rev-vdW-DF2 predicts that dissociation of adsorbed RuCl₄ into RuCl₃* and Cl* on Al-terminated RuAl(100) has a Ru-Cl distance in the transition state (breaking bond) of 3.03 Å, a magnitude of the transition state's imaginary frequency (rigid slab) of 127 cm-1, a net Bader charge on the adsorbate in the transition state of -3.07 e and a zero-point correction to the forward barrier of -0.03 eV.